{"formula": "the reaction EtCpH* → (EtCp)* + H* on Ru(10-15)", "case": "EtCpH: 1-ethylcyclopentadiene", "xc": "rev-vdW-DF2", "remark": "not checked against measurements", "ΔE of reaction with adsorbates at infinite separation [eV]": -0.40}
{"formula": "a-InGaZnO4", "case": "O atom (bonded to 2 Ga and 1 Zn; 3.24 Å from the defect) at an O vacancy holding one H (charge +1; as H on metal; the missing O was bonded to 1 In, 1 Ga and 2 Zn; nearest metals Ga at 1.9 Å, In at 2.3 Å, Zn at 2.6 Å, Zn at 3.1 Å and In at 3.6 Å)", "xc": "r2SCAN", "remark": "not checked against measurements; a learned potential made the glass; includes a lasting rearrangement of the glass; without the cell's charged background, about 0.2 eV higher per unit of positive charge; with the core hole its sign may differ", "O 1s binding energy shift in the initial-state approximation, relative to the O mean in the pristine film [eV]": -0.31, "defect-induced initial-state shift in the O 1s binding energy of the same atom [eV]": -0.29}
{"formula": "fluorite-type CoSi2", "sg": "Fm-3m", "case": "Ag-on-Co substitution (Ag_Co)", "xc": "PBEsol", "remark": "not checked against measurements", "V_rel [Å^3]": 11.4, "strain derivative of the formation energy under tensile biaxial strain in the (001) plane [meV/%]": -108, "dE_f/dε (uniaxial stress ∥ [100], tensile ε > 0) [meV/%]": -33}
{"formula": "non-crystalline SiO2 with 4.1 surface OH groups per square nanometer", "case": "reaction O-H* + SiH2I2 → O-SiHI2* + H2, surface cell area 1.45 nm²", "xc": "r2SCAN+rVV10", "remark": "one patch of a glass that a learned potential made; the slab has a lower form", "d_Si-O (new bond, product state) [angstrom]": 1.64}
{"formula": "rutile SnO2", "sg": "P4_2/mnm", "case": "Mo-on-Sn substitution (Mo_Sn), charge state +2", "xc": "r2SCAN + T-matrix", "remark": "not checked against measurements; the defect's scattering is probably a little low; a weak resonance can come from the cell's size; the change in the bonds probably reaches beyond the atoms calculated", "frequency of resonant phonon scattering [THz]": 2.2}
{"formula": "K2Mg5Sn3", "sg": "I4/mmm", "case": "r²SCAN geometry", "xc": "r2SCAN + spin-orbit coupling + Boltzmann transport with a constant mean free path", "remark": "not checked against measurements", "orbital magnetoresistance with the field perpendicular to the current (three-axis average, field × mean free path = 100 T nm) [%]": 5.7, "orbital magnetoresistance with the field perpendicular to the current (three-axis average, field × mean free path = 1000 T nm) [%]": 170, "longitudinal orbital MR ratio [ρ(B) − ρ(0)]/ρ(0) at Bℓ = 100 T nm, three-axis mean [%]": 1.5, "longitudinal orbital MR ratio [ρ(B) − ρ(0)]/ρ(0) at Bℓ = 1000 T nm, three-axis mean [%]": 17}
{"formula": "O vacancy near the Al2O3/cation-terminated In0.5Ga0.5As(001) interface", "case": "0.8 Å into the amorphous Al2O3 from interface 2, the lower cation-terminated (001) face of In0.5Ga0.5As against Al2O3, at a site bonded to 1 Al + 1 Ga + 1 In", "xc": "HSE06", "remark": "one site in one model; includes a wider rearrangement of the stack; this method missed its lab check", "effective correlation energy U_eff at charge state 0 [eV]": 1.24, "effective correlation energy U_eff at charge state -1 [eV]": -0.01}
{"formula": "chlorine-covered (110) surface of silicon", "case": "reaction AsH3(g) + Cl* → AsH2* + HCl(g) (exchange with a surface group; the two bonds swap partners) at a surface Si atom, cell area 1.25 nm²", "xc": "HSE06-D3(BJ)//r2SCAN+rVV10 with a ωB97M-V cluster correction", "remark": "not checked against measurements; includes the strain of a crowded layer", "reactant adsorption energy (negative if bound) [eV]": -0.18, "reaction energy with reactants and products at infinite separation [eV]": 0.40}
{"formula": "H interstitial in an amorphous Ga-Zn mixed oxide (Ga:Zn = 5:1 by moles of metal)", "case": "averaged across sites, EF at the CBM, relative to half the H2 energy", "xc": "r2SCAN", "remark": "a learned potential made the glass; not checked against measurements", "E_form, charge state +1 [eV]": -0.20, "defect formation energy ΔEf(q = -1) with q = -1 limited to hydride geometries [eV]": 0.76}
{"formula": "non-crystalline TiO2 with 4.1 surface OH groups per square nanometer", "case": "reaction O-H* + Mo(MeCp)(CO)2(NO) → O-Mo(CO)2(NO)* + MeCpH (Mo(MeCp)(CO)2(NO) = dicarbonyl(methylcyclopentadienyl)(nitrosyl)molybdenum), 1.46 nm² surface unit cell, gas-phase pressure of 10 Pa", "xc": "transition-state theory on r2SCAN+rVV10", "remark": "not checked against measurements; one patch of a glass that a learned potential made", "Ea,des of the gaseous product at 250 °C (Arrhenius) [eV]": 1.01, "log10 of the pre-exponential factor for product desorption in s⁻¹ at 250 °C": 17.3, "common logarithm of k_des in s⁻¹ for the volatile product at 250 °C": 7.6}
{"formula": "MgAu2Ga", "sg": "P6_3/mmc", "case": "r²SCAN geometry", "xc": "LAK + Boltzmann transport with a constant relaxation time", "remark": "the same calculation in r2SCAN missed its lab check on Hall coefficients for a constant mean free path; so anisotropic that a polycrystal's value can lie far from the mean", "weak-field ordinary Hall coefficient at 295 K with the magnetic field along the a axis [×10⁻¹⁰ m³/C]": 3.22, "low-field ordinary Hall coefficient RH at 295 K for B ∥ c [×10⁻¹⁰ m³/C]": 0.403, "ordinary Hall coefficient R0 in the weak-field limit at 295 K, averaged over directions (negative for electron-like carriers) [×10⁻¹⁰ m³/C]": 2.28}
{"formula": "polar o-phase of Hf0.5Zr0.5O2 (Pca2_1) with Sn substituting 6.25% of the cations and 1.56% of the O sites left vacant without charge compensation", "case": "zero stress, one Hf15Zr15Sn2O63 special quasirandom structure (SQS)", "xc": "LDA", "remark": "not checked against measurements", "a lattice parameter [angstrom]": 5.209, "unit-cell parameter b [angstrom]": 4.988, "unit-cell parameter c [angstrom]": 5.025}